With r2SCAN+rVV10 with independent particles and r2SCAN+rVV10's gap, we obtain for AlKSb4 (Pnma, No. 62) (gap: own, wavelength: 589, thickness: 500) a polarization anisotropy of the absorption onset of 0.57 eV, an optical absorption coefficient α at 589 nm of 18.89 per μm, a photovoltaic efficiency limit for an absorber thickness of 500 nm of 12.8 % and an ε∞ (IPA) of 12.52.
Calculations on WPb2O5 (P2_1/c, No. 14) with r2SCAN+rVV10 yield a ΔHf of -1.9 eV/atom.
With r2SCAN, we obtain for a (10-1) slab of Y6P5 (C2/m, No. 12) a surface energy σ of 0.8 J/m².
With derived from AMSET without the carriers' screening of phonons (r2SCAN's bands fitted to HSE06's, with spin-orbit coupling), and from the phonons' Boltzmann equation (r2SCAN+rVV10), we obtain for Bi2OS2 (P4/nmm, No. 129) a ZT_max (p-type, T = 300 K, calculated κph) of 0.145.